First-principles data

1. hexagonal La3Y2Sn3 (space group #193), neutral V_{Y} defect, 32-atom cell: r²SCAN mean outward shift of the defect site's first shell of neighbours 0.102 Å, largest shift of a host atom 0.187 Å
2. MgMoN2 (space group P63/mmc), Au substituting for Mo, 1 in 8: HSE06 (remark: doubtful: the moment doesn't fit the electron count, so bands are partly filled on this k-mesh) calculated gap between filled and empty levels 0.000 eV, net spin moment of the cell 0.829 μB, largest spin moment on one atom 0.308 μB
3. monoclinic TaTe3 (space group #11), 2D form, 1 layer: r2SCAN+D3(BJ) work function 4.5 eV
4. Ta4Nb5Rh (space group P4/mmm): PET-MAD-S 1.6 (machine-learned potential) (remark: without LO-TO splitting) top optical phonon 211 cm⁻¹
5. Ga4AlAs5 (space group Cm), (010) surface, 8.1 Å film: r²SCAN mean distance to the nearest neighbour 2.433 Å, distance between the film's outermost nuclei 6.521 Å, shortest distance between two atoms 2.419 Å
6. tetragonal Ta4Rh5In(110) surface (space group #123), 8.1 Å film: HSE06 calculated band gap 0.0 eV
7. tetragonal Ti3Mn2 (space group #123), Ni_{Mn} defect (site 1 of 2), 1 in 16: GGA-PBEsol lattice constant a 2.960 Å, lattice constant c 15.41 Å, mean distance from the doped site to its 8 nearest neighbours 2.580 Å, change in volume per atom -0.066 %
8. cubic Ca2Ta2O7 (space group #227): HSE06 lattice constant a 10.43 Å [observed: a = 10.42 Å (pyrochlore)]